First-principles data

Task: estimate the r2SCAN result for Ta<sub>4</sub>GaC<sub>3</sub> (P6<sub>3</sub>/mmc, no. 194).
Answer: compression modulus 254 GPa

Task: estimate the r2SCAN result for Hf<sub>6</sub>Rh<sub>7</sub>Al<sub>16</sub> (Fm-3m, no. 225).
Answer: G-modulus 77 GPa and Young's modulus 198 GPa

Q: What does r2SCAN give for a (111)-oriented surface of LaNiAg (Cmcm, no. 63) (no spin)?
A: The γ<sub>surf</sub> is 0.88 J m-2.

Task: estimate the r2SCAN result for Zn<sub>2</sub>Ge<sub>3</sub>O<sub>8</sub> (P4<sub>3</sub>32, no. 212).
Answer: G-modulus 66 GPa and Young's modulus 175 GPa

Q: What does r2SCAN+U give for NiSn(BO<sub>3</sub>)<sub>2</sub> (R-3, no. 148)?
A: The compression modulus is 176 GPa.

Q: What does r2SCAN give for TiW2 (P-3m1)?
A: The crystal density is 14.44 g/cm^3, the energy relative to the most stable decomposition products is 9 meV/atom, the cohesive energy is 6.94 eV per atom and the electronic DOS g(E<sub>F</sub>) is 0.77 per eV per atom.

Task: estimate the r2SCAN result for the (013) surface of BaNd2CoO5 (Immm) (remark: from the mean of two faces 0.4 eV apart; about 0.4 eV less on a face of like energy; 4f levels left out).
Answer: electron affinity E<sub>ea</sub> calculated with a semilocal XC functional 2.01 eV and VBM depth below vacuum (semi-local functional) 3.32 eV

Q: What does r2SCAN give for a (22-1)-oriented surface of Sr<sub>5</sub>La<sub>6</sub>Nb<sub>4</sub>O<sub>24</sub> (C2/c, no. 15)?
A: The γ<sub>surf</sub> is 1.04 J m-2.

Task: estimate the r2SCAN result for Y<sub>2</sub>GaC (P6<sub>3</sub>/mmc, no. 194).
Answer: magnetization M 0.08 μ_B/atom

Task: estimate the r2SCAN result for Sc3Mg3In2 (Pm).
Answer: crystal density 4.09 g/cm^3, energy relative to the most stable decomposition products 25 meV/atom, cohesive energy 3.06 eV per atom and electronic DOS g(E<sub>F</sub>) 0.61 per eV per atom

Q: What does r2SCAN+rVV10 give for La<sub>4</sub>CoCu<sub>3</sub> (Pmm2, no. 25)?
A: The G-modulus is 13 GPa and the Young's modulus is 36 GPa.

Task: estimate the PBEsol result for La<sub>3</sub>Co<sub>4</sub>Si<sub>4</sub> (I-43m, no. 217).
Answer: G-modulus 62 GPa and Young's modulus 160 GPa